| Formula | Symmetry | System | Theory | Remark | Result |
|---|---|---|---|---|---|
| triclinic ordered GeSe0.25S0.75 | P-1 | As substituting for Se (AsSe), alloy with ordered site occupancies | DD-RSH-CAM | may be too deep; this method missed its lab check | (0/-1) defect level above the top of the valence band 0.33 eV; (0/-1) defect level below the bottom of the conduction band 1.24 eV |
| α-GaN | - | Cd substituting for Ga next to Ca substituting for Ga (CdGa–CaGa), spin magnetic moments of 0 and 1 μB in charge states 0 and -1, respectively | HISS | the spin is unsure; may be a broken-symmetry spin state; this method missed its lab check | (0/-1) defect level above the top of the valence band 0.75 eV; (0/-1) defect level below the bottom of the conduction band 3.31 eV |
| diamond cubic Si | Fd-3m | C on Si's site next to Sb on Si's site, net spin 1 μB at charge 0 and 0 μB at charge -1 | r2SCAN | one charge would lose its carrier to a band; this method missed its lab check | (0/-1) defect level above the top of the valence band 0.84 eV; (0/-1) defect level below the bottom of the conduction band -0.07 eV |
| A-La2O3 | - | Bi substituting for La (BiLa), spin magnetic moments of 1 and 0 μB in charge states +1 and 0, respectively | HSE06 | one charge is never the lowest (negative U); the host itself traps this carrier about as well | (+1/0) defect level above the top of the valence band 0.85 eV; (+1/0) defect level below the bottom of the conduction band 4.39 eV |